We ran DFT-PBEsol on the indium phosphide InP (remark: doubtful) and found that its direction-averaged optical dielectric constant is 12.40 and its direction-averaged n(0) is 3.522. When InP (F-43m) is measured, the electronic permittivity is 9.52 (cubic) and the refractive index is 3.45 (at the band-gap energy).

We ran GLLB-SC on the indium gallium selenide InGaSe₂ (P-6m2) ((0001)-plane biaxial strain: +1.6%, cell clamped out of plane) and found that its harmonic average of the effective mass of holes over crystal directions is 0.286 m₀.

When K₂InBO₄ (F-43m) is calculated with DFT-r2SCAN, the calculated electronic band gap is 2.7 eV.

We ran optB88-vdW on TaNbO5 (Pm) (remark: doubtful) and found that its m_e* is 0.68 m₀.

We ran DFT-PBEsol on tetragonal HfO₂ and found that its C11 is 402.4 GPa, its C12 is 244.9 GPa, its C13 is 70.79 GPa, its C33 is 341.4 GPa and its C44 is 30.21 GPa.

We ran WC on CoV₂S₂Se₂ (Cm) (remark: doubtful: it includes the strain energy of another functional's geometry) and found that its formation energy is -0.8 eV per atom.

When the lanthanum cobalt iron oxide La₂CoFeO₆ (P4/mmm) is calculated with DFT-PBE, the total magnetic moment per atom is 0.4 Bohr magnetons per atom.

We ran r²SCAN+rVV10 on SbAs (R3m) and found that its electronic density of states near the Fermi level (within about 0.2 eV) is 0.075 states/eV per atom.